We ran r2SCAN+rVV10 on Hf(NMe2)4 adsorbed on GaN(0001), with H on three in four of the top Ga atoms (coverage 0.95 per nm², intact) (remark: the slab has an unscreened polarization field; a bond of the surface opens) and found that its shortest Hf-Ga bond length between adsorbate and surface is 3.32 Å, its shortest N-Ga bond length between adsorbate and surface is 2.07 Å, its shortest Hf-H bond length between adsorbate and surface is 2.08 Å, its maximum change in Hf–N bond length upon adsorption is 0.318 Å, its maximum change in C–N bond length upon adsorption is 0.045 Å and its maximum change in C–H bond length upon adsorption is -0.011 Å.